Simulation summary

When a (110)-oriented surface of CuTi₄Zn (space group P4/mmm) (t_film = 4.1 Å) is calculated with GGA-PBEsol, the E_vac − E_F is 4.13 eV.
When a (11-20)-oriented surface of AsS₂Y₃ (space group P-3m1) (t_film = 9.8 Å) is calculated with HSE12, the E_vac − E_F is 2.76 eV.
We ran vdW-DF3-opt1 on a nanosheet of GaSnTe (space group R-3m) (thickness 1 layer) and found that its E_vac − E_F is 4.44 eV.
We ran HSE12 on a (010)-oriented surface of SbSnTi (space group Fddd) (t_film = 12.1 Å) and found that its E_vac − E_F is 4.05 eV.